Simulation summary

Calculations on a surface Ge atom (bonded to 3 Ge, and to S of the adsorbate; 0.6 Å below the adsorbate-free surface's top heavy atom) beside intact adsorbed BuSH on bare Ge(100), with buckled dimers (p(2×2)) (coverage 0.78 per nm²) with HSE06 ΔSCF on r2SCAN+rVV10 geometries (remark: its lab check passed, but had no case like this; a 3p hole stands in for the 3d one) yield a core-level Ge 3d5/2 binding energy (from the vacuum level of the adsorbate-free surface, calibrated to one measured line) of 34.20 eV and a core-level Ge 3d5/2 binding-energy shift (relative to the substrate's own line) of 0.38 eV.